Simulation summary

## monoclinic ZrO2 (P21/c), vacancy of Zr, charge -1, spin 1/2, about C1 symmetry, nucleus: Zr with 7 O at 1.92 to 2.75 Å, 2.75 Å from the atom with the most spin
r2SCAN on HSE06 geometries results
remark: the state is in doubt
⁹¹Zr quadrupole coupling constant C_Q: -64.7 MHz
local spin population from Voronoi analysis: -0.005 electrons